phenakite-type Li$_{2}$SeO$_{4}$ was studied in r2SCAN shifted to the HSE06 gap, where its photon energy at which the direct absorption coefficient reaches 1 μm⁻¹ equals 6.73 eV, its calculated absorption onset relative to the band gap equals 0.46 eV, its photon energy at which the direct absorption coefficient reaches 10 μm⁻¹ equals 7.26 eV, its α at 589 nm (direct transitions only) equals 0.00 per μm and its ideal PCE at 0.5 μm absorber thickness (direct transitions only) equals 0.0 %.